First-principles data

crystal; space group; functional; density of states within about 0.2 eV of the Fermi level [states/eV per atom]; mean Fermi velocity [10⁵ m/s]; spin polarisation near the Fermi level [%]; largest spin moment on one atom [μB]
NiPt₂; I4/mmm; optB86b-vdW; 1.496; 3.461; -33.95; 0.770